{"compound": "orthorhombic Al2O5Sn", "space_group": "Cmcm", "method": "GGA-PBEsol", "formation energy [eV per atom]": -2.55}
{"compound": "orthorhombic Al2BiLaO6", "space_group": "Imm2", "method": "GGA-PBE", "formation energy [eV per atom]": -2.65}
{"compound": "Mo2S6W", "system": "sheet", "method": "MACE-MPA-0 (machine-learned potential)", "formation energy [eV per atom]": -0.86}
{"compound": "Sr2SnZrS2O4", "space_group": "I4/m", "method": "AM05", "formation energy [eV per atom]": -2.24}
{"compound": "trigonal Au2InSb3", "space_group": "P3m1", "method": "GGA-PBE", "formation energy [eV per atom]": 0.06}
{"compound": "orthorhombic CaF4Hg", "space_group": "Cmmm", "method": "r²SCAN", "remark": "doubtful: it includes the strain energy of another functional's geometry", "formation energy [eV per atom]": -2.86}
{"compound": "GdMnInO4", "space_group": "I4mm", "method": "GGA-PBEsol", "formation energy [eV per atom]": -2.09}
{"compound": "TaNbN2", "space_group": "Amm2", "method": "rSCAN", "remark": "doubtful: it includes the strain energy of another functional's geometry", "formation energy [eV per atom]": -1.32}